Simulation summary

| crystal | symmetry | theory | ρ [g/cm3] | E_compound − E_competing phases [meV per atom] | cohesion energy [eV per atom] |
|---|---|---|---|---|---|
| Mg4Zn3O7 | C2/m | r2SCAN meta-GGA | 5.07 | 39 | 4.59 |